DFT results

[PBE0-D3(BJ)//ωB97X-D3(BJ)] the gas-phase dissociative electron attachment e⁻ + SiEtF2 → SiEtF⁻ + F (remark: not checked against measurements): thermochemical threshold energy at 0 K = 4.65 eV
[CCSD(T)//ωB97X-D3(BJ)] gas-phase reaction e + SiF4(NH3) → SiF3(NH3) + F⁺ + 2e (remark: not checked against measurements): thermochemical threshold energy at 0 K = 24.28 eV
[ωB97M-V//ωB97X-D3(BJ)] the gas-phase ion-pair formation e⁻ + SnH2(NMe2) → SnH(NMe2)⁺ + H⁻ + e⁻ (remark: not checked against measurements): thermochemical threshold energy at 0 K = 8.45 eV
[r²SCAN-D4//ωB97X-D3(BJ)] gas-phase dissociative ionization e⁻ + Si2 → Si⁺ + Si + 2 e⁻, parent molecule: disilicon (remark: not checked against measurements): thermochemical threshold energy at 0 K = 11.64 eV
[ωB97M-V//ωB97X-D3(BJ)] gas-phase DEA reaction MnBr(CO)4 + e⁻ → Mn(CO)4⁻ + Br (remark: not checked against measurements; far from the other functionals; the double hybrid and the other functionals disagree): thermochemical threshold energy at 0 K = 1.49 eV
[PBE0-D3(BJ)//ωB97X-D3(BJ)] dissociative electron capture by MoI to give Mo + I⁻ in the gas phase (remark: not checked against measurements): thermochemical threshold energy at 0 K = -0.37 eV
[ωB97M-V//ωB97X-D3(BJ)] gas-phase dissociative ionization e⁻ + GaHEt2 → GaHEt⁺ + C2H5 + 2 e⁻ (remark: not checked against measurements): thermochemical threshold energy at 0 K = 9.27 eV
[B2GP-PLYP-D3(BJ)//ωB97X-D3(BJ)] gas-phase dissociative ionization e⁻ + IrCp(PF3) → Ir(PF3)⁺ + Cp + 2 e⁻ (remark: not checked against measurements; a ground state's spin is unsure): thermochemical threshold energy at 0 K = 11.76 eV